At the TASK on r²SCAN geometries level, crystalline GaAlAs2 (P-4m2) with 3.4×10²⁰ cm⁻³ of Si impurities at 1.56% As-site occupancy (ordered alloy, periodic dopants in charge state q = 0, undoped lattice parameters from r2SCAN, w/o SOC) (remark: not checked against measurements) shows an undoped-host Γ-valley offset EΓ − Ec of 0.161 eV, a Δ(EΓ − Ec) of the Γ conduction valley on doping of 0.004 eV, an Ec(0.94 of Γ→M) − E_CBM in the undoped host of 0.354 eV and a change on doping in the energy of the conduction valley at 0.94 of the way from Γ to M relative to the band edge of -0.013 eV.
According to DFT-LDA, BaZrO3 perovskite (2 Al_Zr + 1 O vacancy per 8 f.u.) (lowest-energy ordering among those sampled, stress-free, SG Amm2, pseudocubic lattice parameters ordered a ≤ b ≤ c) (remark: not checked against measurements; includes local shifts around the defects) has an average polar shift of Zr in the a direction of 0.003 Å, a mean Zr polar displacement along the b axis of 0.003 Å, an avg. Zr polar shift ∥ c of 0.000 Å and an ionic dipole moment per unit volume from formal charges of 0.3 μC/cm².
At the rev-vdW-DF2//r²SCAN+rVV10 level, the reaction O-H* + O-Si(OH)3* → (O)2Si(OH)2* + H2O (condensation; following O-H* + SiCl4 → O-SiCl3* + HCl and then O-SiCl3* + H2O → O-SiCl2(OH)* + HCl and then O-SiCl2(OH)* + H2O → O-SiCl(OH)2* + HCl and then O-SiCl(OH)2* + H2O → O-Si(OH)3* + HCl; the grafted Si is bonded to one O of the surface) on hydroxylated α-Al2O3(0001) surface bearing 15.3 bridging OH per nm² (cell area 1.37 nm²) (remark: not checked against measurements) shows an energy of the separated products relative to the initial state of 1.25 eV, a reaction energy to the separated products, at the best site found of 0.96 eV, a surface reaction energy before desorption of the gaseous product of 0.64 eV and a ΔE_des (gaseous product) of 0.61 eV.
At the LAK + Landauer transport level, Ag at the Σ13 (510)[001] symmetric tilt grain boundary in bcc Mo (substituting for Mo, 1.32 solute atoms per nm²) (remark: the same calculation in r2SCAN missed its lab check on pure metals' clean boundaries; may not be converged) shows a segregation-induced change in GB specific resistance of 0.226 fΩ m², an areal resistance of 0.851 fΩ m², an average electron reflection coefficient of 50.3 % and a specific Landauer conductance (per unit area) of 0.5914 ×10¹⁵ S/m².
At the scalar-relativistic r²SCAN level, the lutetium–rhenium neutral-atom pair in isolation (lowest-lying state found, measured from the free-atom dissociation limit) (remark: not checked against measurements; lacks spin-orbit coupling, which matters here) shows an E_int at R = 1.8 Å of 1.983 eV, an E_int at R = 2 Å of -1.005 eV and an E_int at R = 2.2 Å of -2.120 eV.
According to HSE06 hybrid DFT, interstitial H near the interface of SiO2 on relaxed Si0.25Ge0.75(001) (8.6 Å from interface 1 on the Si0.25Ge0.75 side, q = +1: bonded to 1 Ge and 1 Si, q = -1: bonded to 1 Si) (remark: one site in one model; shallow levels aren't counted) has a thermodynamically stable charge state for EF at the Si0.25Ge0.75 valence band maximum of 1 e and a stable charge state at the CBM of Si0.25Ge0.75 of -1 e.
According to PBE0-D3(BJ)/SMD//B3LYP-D4, hydrolysis of SiF3–OSiF3 (a cluster mimicking SiO2) at the Si–O bond promoted by H3PO4(aq) (1 M etchant, 3 more waters treated explicitly, associative channel) (remark: this method missed its lab check) has a reactant-complex free energy at 25 °C, referenced to the free reactants of 28.8 kJ/mol, a first transition-state free energy referenced to the reactants at infinite separation (silicon–oxygen bond formation, 25 °C) of 38.1 kJ/mol, a G_rel of the 1st intermediate (adduct, T = 25 °C, referenced to separated reactants) of 5.5 kJ/mol, a ΔG(separated reactants → adduct Int2) at 25 °C of 3.6 kJ/mol, a relative Gibbs energy of TS3 (Si-O scission and H transfer, 25 °C, separated reactants = 0) of 15.7 kJ/mol and a Gibbs free energy of the product complex relative to the separated reactants at 25 °C of 8.9 kJ/mol.
According to HSE06 hybrid DFT, substitutional palladium on the tantalum site (PdTa) in ferroelectric lithium tantalate (space group R3c, no. 161) (remark: less sure for a partly filled d or f shell; a charge may not be stable; the host's gap is unsure) has a (2+/+) defect level above the top of the valence band of 1.02 eV, a (2+/+) defect level below the bottom of the conduction band of 4.41 eV, a (+/0) defect level above the top of the valence band of 1.20 eV, a (+/0) defect level below the bottom of the conduction band of 4.23 eV, a (0/-) defect level above the top of the valence band of 1.23 eV and a (0/-) defect level below the bottom of the conduction band of 4.20 eV.
According to optB88-vdW//rev-vdW-DF2, SiH2Cl2* → SiHCl2* + H* on Si-terminated tetragonal WSi2(112) with 14.5 preadsorbed Si atoms/nm² (supercell area of 1.24 nm²) (remark: not checked against measurements; the surface itself rearranges; the layer rearranges into a lower form than its reference; an adsorbed state may be short-lived; the search may have missed a lower arrangement of the layer) has a reaction energy relative to isolated adsorbed species, without coadsorbate interactions of -1.33 eV.
According to HSE06 hybrid DFT, substitutional cadmium on the zinc site (CdZn) in MgZnO2 (space group Pmc21, no. 26) (chemically ordered alloy, elemental reservoirs (Δμi = 0 for all species)) (remark: not checked against measurements) has a defect formation energy E^f for a mid-gap Fermi level of 1.34 eV, a defect charge state q (EF at midgap) of 0.00 e and a charge-state 0 formation energy (EF at the VB maximum) of 1.34 eV.
According to B3LYP-D4/C-PCM, the cleavage of the Hf-O bond in Hf(OSiH3)2(OH)-OSiH3 (a model cluster for Hf silicate) by aqueous HCl (3 more waters included explicitly, 1 mol dm⁻³ etchant with its components already associated, metal first takes up the new ligand) (remark: this method missed its lab check; the metal has fewer neighbors than in many solids, so may react far more easily than its film; the metal may hold too few waters; ωB97M-V's barriers on metals are below measured ones; forms with a further bridge, which can be much lower, were left out) has a Gibbs free energy rise ΔG (25 °C, between the two barrier-defining points of ωB97M-V) of 81.1 kJ/mol.
At the HSE06 on r²SCAN geometries level, an O atom (bonded to 1 Ga and 2 Zn; to 1 Ga and 3 Zn without the defect; 2.64 Å from the defect) at an O vacancy (charge +2; the missing O was bonded to 1 Ga and 3 Zn; nearest metals Ga at 2.0 Å, Zn at 2.1 Å, Zn at 2.6 Å, Zn at 2.7 Å and Ga at 3.2 Å) in a-GaZnO (Ga:Zn = 1:5) (remark: such values missed their lab check; a learned potential made the glass) shows a C_Q (e²qQ/h) of ¹⁷O of 5.43 MHz.